formula	space group	case	functional	remark	result
atomic F adsorbed on hydroxylated monoclinic HfO2(-111), with 2.3 terminal OH and 2.3 bridging OH per nm²	-	θ = 0.76 nm⁻²	r²SCAN+rVV10	not checked against measurements	adsorption energy, defined as E(adsorbate/surface) − E(surface) − E(free adsorbate) -2.98 eV; adsorption energy referenced to half a gas-phase F₂ molecule -2.12 eV
(101) surface of α-cristobalite SiO₂ with 4.9 Q³ silanols/nm²	-	band of the bend of OH bonded to Mo (mixed with the bend of OH bonded to Si; one mode per cell) at the reacting site after the step O-MoCl4* + H2O → O-MoCl3(OH)* + HCl (earlier: MoCl5 binds at O-H and loses Cl as HCl), supercell cross-section 1.6 nm²	r²SCAN+rVV10	the product may have lower forms	relative contribution of the named vibration to the band 63 %
clean Ru(0001) surface	-	reacted O3 (split into 3 × O (on Ru)), θ = 0.99 nm⁻²	r²SCAN on r²SCAN+rVV10 geometries	other products may be lower	work function Φ of the adsorbate/substrate system 5.30 eV
indium gallium zinc oxide	P2/m	vacancy on the Zn sublattice adjacent to Si replacing Ga, Ga and Zn ordered in rows, charge 0, spin 1/2, about C1 symmetry, nucleus: Zn with 4 O at 1.97 to 1.99 Å, 1.99 Å from the atom with the most spin	DFT-HSE06	this charge is never the stable one; the isotropic part lacks core polarization	isotropic hyperfine coupling constant of ⁶⁷Zn -15.8 MHz; ⁶⁷Zn anisotropic hyperfine constant b (A∥ = a + 2b) -1.10 MHz
reaction Si(CH3)3(N(C(CH3)(NCH(CH3)2))(CH(CH3)2))* → Si(CH3)2(N(C(CH3)(NCH(CH3)2))(CH(CH3)2))* + CH3* on Cu(111)	-	-	RPBE//rev-vdW-DF2	the surface itself rearranges	ETS − E(gas-phase reactant) 3.41 eV
otherwise H-terminated Si(001)-(2×1)	-	reaction PH3(g) → PH2* + H* (dissociative adsorption) at the two atoms of one dimer (bare Si and bare Si), periodic surface cell, 2.36 nm²	RPBE//r²SCAN+rVV10	not checked against measurements	energy of adsorption before reaction, with negative values for bound states -0.58 eV; E_rxn (product vs. separated reactants) -1.91 eV
MoO(OH)F₂* → MoOF₂* + OH* on Mo(110)	-	-	rev-vdW-DF2	this method missed its lab check; the saddle has no imaginary mode on a rigid slab	activation barrier relative to the adsorbed reactant 0.43 eV